DFT results

With PBE+D3(BJ), we obtain for cubic Cd1 La2 S4 [Fd-3m, No. 227] (remark: doubtful: it includes the strain energy of another functional's geometry) a formation energy per atom of -1.75 eV/atom.